With VASP (PBEsol), we obtain for the Ni- and S-decorated Σ7(21-30) boundary of Ti an ideal work of separation of 3.41 J/m2, a solute segregation energy of -1.09 eV per solute and a grain boundary expansion of 0.527 Å.
Calculations on Y3Ni8 (space group P-4m2, #115) with r2SCAN (remark: the magnetic order is undecided) yield a largest atom-resolved magnetic moment of 0.23 Bohr magnetons, a net magnetization of 0.08 T, a spin polarization ratio at the Fermi energy (absolute value) of 28 % and an energy gain of the FM state over the most stable alternative spin configuration of 1 meV per magnetic atom.